First-principles data

Crystal & Symmetry & Functional & Result \\
\hline
intermetallic VCo$_3$Ni$_{12}$ & P4/mmm, tetragonal & r2SCAN + SOC & magnetic anisotropy constant K -0.37 MJ/m³; magnetocrystalline anisotropy (MCA) -0.039 meV per magnetic atom \\
LaFeBN & P4/nmm, tetragonal & r2SCAN + SOC & magnetic anisotropy constant K 0.33 MJ/m³; magnetocrystalline anisotropy (MCA) 0.11 meV per magnetic atom \\
intermetallic Fe$_3$Ir & Pmmn, orthorhombic & r2SCAN + SOC & magnetic anisotropy constant K 5.83 MJ/m³; magnetocrystalline anisotropy (MCA) 0.61 meV per magnetic atom \\
intermetallic HfNbMn$_2$ & I4/mmm, tetragonal & r2SCAN + SOC & magnetic anisotropy constant K -0.44 MJ/m³; magnetocrystalline anisotropy (MCA) -0.095 meV per magnetic atom \\
Tl$_3$Mn$_2$Cl$_2$F$_5$ & I4/mmm, tetragonal & r2SCAN + SOC & magnetic anisotropy constant K 0.014 MJ/m³; magnetocrystalline anisotropy (MCA) 0.010 meV per magnetic atom \\
La$_2$NiRh$_4$Sb$_3$ (lanthanum nickel rhodium antimonide) & P-4m2, tetragonal & r2SCAN + SOC & magnetic anisotropy constant K -0.11 MJ/m³; magnetocrystalline anisotropy (MCA) -0.14 meV per magnetic atom \\
RhPt3 & P4/mmm & r2SCAN + SOC & magnetic anisotropy constant K 6.31 MJ/m³; magnetocrystalline anisotropy (MCA) 2.4 meV per magnetic atom; anisotropy field B$_a$ 37 T; magnetic hardness parameter κ 6.62; upper bound on (BH)_max 36 kJ/m³ \\
intermetallic Ti$_2$TaCo$_3$ & Imma, orthorhombic & r2SCAN + SOC & magnetic anisotropy constant K 0.34 MJ/m³; magnetocrystalline anisotropy (MCA) 0.059 meV per magnetic atom \\
intermetallic Ta$_2$NbFe$_8$Al & P3m1, trigonal & r2SCAN + SOC & magnetic anisotropy constant K -1.77 MJ/m³; magnetocrystalline anisotropy (MCA) -0.22 meV per magnetic atom \\
intermetallic FeNi$_5$Pt$_6$ & Cmmm, orthorhombic & r2SCAN + SOC & magnetic anisotropy constant K 0.74 MJ/m³; magnetocrystalline anisotropy (MCA) 0.12 meV per magnetic atom; anisotropy field B$_a$ 2.5 T; magnetic hardness parameter κ 1.29; upper bound on (BH)_max 112 kJ/m³ \\
Sr$_2$CaIrO$_6$ (strontium calcium iridium oxide) & I4/m, tetragonal & r2SCAN + SOC & magnetic anisotropy constant K -0.49 MJ/m³; magnetocrystalline anisotropy (MCA) -0.42 meV per magnetic atom \\
GdScO$_3$ (gadolinium scandium oxide) & R-3c, rhombohedral & r2SCAN + SOC & magnetic anisotropy constant K 0.21 MJ/m³; magnetocrystalline anisotropy (MCA) 0.082 meV per magnetic atom \\
intermetallic Ti$_4$MnCo$_5$ & P4/mmm, tetragonal & r2SCAN + SOC & magnetic anisotropy constant K -0.37 MJ/m³; magnetocrystalline anisotropy (MCA) -0.050 meV per magnetic atom \\
Na$_2$LiCrBr$_6$ (sodium lithium chromium bromide) & R3, rhombohedral & r2SCAN + SOC & magnetic anisotropy constant K -0.0098 MJ/m³; magnetocrystalline anisotropy (MCA) -0.016 meV per magnetic atom \\
intermetallic TiFeNi$_{14}$ & P4/mmm, tetragonal & r2SCAN + SOC & magnetic anisotropy constant K 0.19 MJ/m³; magnetocrystalline anisotropy (MCA) 0.014 meV per magnetic atom; anisotropy field B$_a$ 0.62 T; magnetic hardness parameter κ 0.64; upper bound on (BH)_max 115 kJ/m³ \\
intermetallic Y$_2$HfCo$_2$ & Immm, orthorhombic & r2SCAN + SOC & magnetic anisotropy constant K 0.81 MJ/m³; magnetocrystalline anisotropy (MCA) 0.26 meV per magnetic atom \\
intermetallic Rh$_2$Pt$_5$ & C2/m, monoclinic & r2SCAN + SOC & magnetic anisotropy constant K 4.65 MJ/m³; magnetocrystalline anisotropy (MCA) 1.5 meV per magnetic atom; anisotropy field B$_a$ 27 T; magnetic hardness parameter κ 5.52; upper bound on (BH)_max 38 kJ/m³ \\
Ti4CoNi & P4/mmm & r2SCAN + SOC & magnetic anisotropy constant K -0.043 MJ/m³; magnetocrystalline anisotropy (MCA) -0.023 meV per magnetic atom \\
Ti$_3$Te$_2$Se$_2$ & C2/m, monoclinic & r2SCAN + SOC & magnetic anisotropy constant K 0.028 MJ/m³; magnetocrystalline anisotropy (MCA) 0.0092 meV per magnetic atom \\
CaFeSi (calcium iron silicide) & P4/nmm, tetragonal & r2SCAN + SOC & magnetic anisotropy constant K 0.027 MJ/m³; magnetocrystalline anisotropy (MCA) 0.0098 meV per magnetic atom \\
intermetallic La$_4$CoIn$_3$ & P4/mmm, tetragonal & r2SCAN + SOC & magnetic anisotropy constant K -0.24 MJ/m³; magnetocrystalline anisotropy (MCA) -0.35 meV per magnetic atom \\
intermetallic CrNi$_2$ & C2/m, monoclinic & r2SCAN + SOC & magnetic anisotropy constant K 0.27 MJ/m³; magnetocrystalline anisotropy (MCA) 0.057 meV per magnetic atom \\
intermetallic LaCo$_2$Ru & R-3m, rhombohedral & r2SCAN + SOC & magnetic anisotropy constant K 0.49 MJ/m³; magnetocrystalline anisotropy (MCA) 0.12 meV per magnetic atom \\
intermetallic Fe$_3$Rh$_2$ & P4/mmm, tetragonal & r2SCAN + SOC & magnetic anisotropy constant K -0.19 MJ/m³; magnetocrystalline anisotropy (MCA) -0.026 meV per magnetic atom \\